Relaxed structures from a DFT study of the gas-phase protolysis MoF5 + H2O2 → Mo(OOH)F4 + HF

They can include metastable forms and fragments. Learned potentials proposed many of the starting structures.

A free molecule (4 F, 1 H, 1 Mo and 2 O atoms, doublet), relaxed in ωB97X-D3(BJ):
8
pbc="F F F"
Mo 0.374 0.001 -0.446
F 0.066 -1.803 0.029
F 0.185 -0.368 -2.22
F 1.897 -0.096 0.538
F 0.779 1.784 -0.822
O -1.455 0.384 -0.021
O -0.794 0.469 1.253
H -1.052 -0.37 1.689

The reactants' complex (5 F, 2 H, 1 Mo and 2 O atoms, doublet), relaxed in ωB97X-D3(BJ):
10
pbc="F F F"
Mo -0.342 -0.264 0.841
F -1.89 0.063 -0.029
F 0.11 1.58 0.641
F -0.778 -0.07 2.601
F 1.443 -0.631 0.979
F -0.729 -2.083 0.891
O 0.323 -0.364 -1.312
H 1.25 -0.646 -1.4
O 0.295 0.893 -1.984
H 0.317 1.523 -1.229
